DFT results

Formula, Symmetry, Functional, Modulus of elasticity in shear [GPa], E-modulus [GPa], Poisson's ratio ν, Crystallographic density D_x [g/cm^3], Hydrostatic bulk modulus [GPa], Universal anisotropy index A^U
Ba2HfO6Pd, Fm-3m, DFT-r2SCAN, 104, 258, 0.24, 7.99, 168, 0.11
NbRhTa2, Ama2, DFT-r2SCAN, 110, 285, 0.29, 13.6, 230, 0.63
BaCa2MoN4, Pbca, DFT-r2SCAN, 39.5, 100, 0.27, 4.43, 73.4, 0.37
Ge2Ni4Si2Zr3, Immm, DFT-r2SCAN, 110, 272, 0.24, 7.38, 173, 0.08